## BeHF (space group P2$_1$/c), start: r²SCAN
G₀W₀@r2SCAN results
minimum direct gap from r²SCAN-based G₀W₀: 10.13 eV
ΔE$_g$ (direct minus fundamental, G0W0 from r²SCAN): 0.56 eV

## Li$_3$BaCd (space group Fmm2)
r²SCAN results
magnetic moment: 0.04 Bohr magnetons per atom

## In$_3$PH$_2$Te$_3$ (space group P1)
r²SCAN results
E$_f$: -0.26 eV per atom

## Rb$_5$Pb$_6$O$_9$ (space group C2/m)
r²SCAN results
V/N: 25.9 Å³ per atom